Simulation summary

| compound | symmetry | case | functional | remark | result |
|---|---|---|---|---|---|
| copper | Fm-3m | substitutional Pd atom (Pd(Cu)) | r2SCAN | - | ΔV_rel, 216-site supercell 4.3 Å3; shortest defect–Cu distance 2.57 Å; Bader charge on the Pd point-defect atom -0.42 e |
| zircon (ZrSiO4) | - | N replacing O (N(O)), most favourable atomic arrangement for each defect charge | HSE06 | not checked against measurements | relaxation volume in charge state 0 2.7 Å3 |
| α-Ti | P63/mmc | Hf on Ti's site | r2SCAN | the same calculation in PBEsol missed its lab check | Ω_rel 5.2 Å3; dE_f/dε for biaxial strain in the (001) plane, tension positive -51 meV/%; strain coefficient of the formation energy for uniaxial stress along [100], tension positive -16 meV/% |
| rutile tin(IV) oxide | - | Ag replacing Sn (Ag(Sn)), most favourable atomic arrangement for each defect charge | r2SCAN | not checked against measurements | relaxation volume for q = +1, E_F at the VBM -3.0 Å3; relaxation volume (charge state +1, electron reservoir at the CBM) 5.6 Å3; slope of defect formation energy vs. (001) biaxial tensile strain, charge state +1, Fermi level at VBM 69 meV/%; formation energy change per unit tensile strain under [100] uniaxial stress, q = +1, E_F at the valence band maximum 14 meV/% |